{"compound": "CaAu5GaGe", "space_group": "Imm2, orthorhombic", "method": "DFT-PBEsol", "remark": "doubtful: the cell and its end members may not have kept one structure", "formation energy referenced to the Immm phases of CaAu5Ga2 and CaAu5Ge2 [meV atom⁻¹]": 0.265}